Computed values

RPBE//r2SCAN+rVV10 predicts that the reaction Hf* + SnCl4(g) → [1 Sn in Hf's place]* + HfCl4(g) at a top Hf atom (originally bonded to 6 O) on clean (-111)-oriented slab of monoclinic HfO2 (1.31 nm^2 surface supercell) (remark: not checked against measurements) has a conversion-step reaction energy (negative = exothermic) of 1.67 eV.